With PBEsol, we obtain for the band of the bend of OH bonded to Ru and Si (mixed with the bend of OH bonded to Si; one mode per cell) at the reacting site before the step O-H* + O-Ru(EtCp)* → (O)2Ru* + EtCpH (earlier: Ru(EtCp)(dmpd) binds at O-H and loses dmpd as Hdmpd; dmpd = 2,4-dimethylpentadienyl) on amorphous SiO₂ with 4.1 OH/nm² (in-plane cell area of 1.5 nm²) (remark: such values missed their lab check in r2SCAN+rVV10; one small patch, and a learned potential made the glass) a vibrational frequency in the harmonic approximation of 1088 1/cm.